First-principles data

* 4H-CSi, Ta on the C site, on the 2a site with 4 Si neighbours at a mean 1.89 Å: DFT-r2SCAN distance from the Ta atom to its nearest neighbour, C (charge +2) 2.30 Å, displacement of the Ta atom from the lattice site (charge +2) 0.94 Å, distance from the Ta atom to its nearest neighbour, Si (charge +1) 2.29 Å, displacement of the Ta atom from the lattice site (charge +1) 0.93 Å, distance from the Ta atom to its nearest neighbour, Si (charge 0) 2.26 Å, displacement of the Ta atom from the lattice site (charge 0) 1.00 Å